Simulation summary

Compound & Symmetry & Case & Theory & Result \\
\hline
Cs₂MgPbTe₄ & I4̄2m & - & evGW@r2SCAN & calculated Eg (direct) 1.914 eV \\
BaAgAuF₆ & C2 & - & SevenNet-0 (machine-learned potential) & minimum optical phonon frequency ω_min at the Γ point (imaginary modes negative) 46.94 1/cm \\
W2MoSi & Ama2 & - & r2SCAN+SOC & heat of formation -0.13 eV/atom \\
Au₂Ga₂S₃Se & P3m1 & pressurized to 3 GPa & HISS & calculated band gap Eg 0.00 eV \\
CuGa3P2Se2 & P-4m2 & - & B3LYP & calculated Eg (direct) 1.838 eV \\
B19 NbPt & - & - & DFT-HSE06 & heat of formation -0.75 eV/atom \\
Ca₆S₅Se & C2/m & - & DFT-r2SCAN & minimum optical phonon frequency ω_min at the Γ point (imaginary modes negative) 129.4 1/cm; one-third of the trace of the high-frequency dielectric tensor 4.673; polarization-averaged long-wavelength refractive index 2.162 \\
TiMoS2Te2 & P3m1 & - & r2SCAN+D3(BJ) & heat of formation -0.84 eV/atom \\
Hf2WB2 & P4/mbm & - & DFT-r2SCAN & density ρ 14.01 g/cm³; average nearest-neighbour interatomic distance 2.272 Å; lattice parameter a 6.283 Å; cell parameter along the c axis 3.378 Å; mean bond length between the Hf site and its 6 nearest neighbours 2.526 Å \\
MgPd₂Ga & P4/mmm & - & SevenNet-0 (machine-learned potential) & stiffness matrix element C44 43.10 GPa; ν_VRH 0.409 \\
HfNb2Mo3N6 & P312 & - & DFT-HSE06 & electronic density of states near the Fermi level (within about 0.4 eV) 0.295 states/eV per atom \\
GeSi₃C₃Sn & Cm & +0.5% (010) biaxial strain & DFT-r2SCAN & lattice parameter a 6.822 Å; length of lattice vector b 6.857 Å; cell parameter along the c axis 5.796 Å; density ρ 4.634 g/cm³; average nearest-neighbour interatomic distance 2.003 Å; shortest Ge nearest-neighbour distance 2.259 Å \\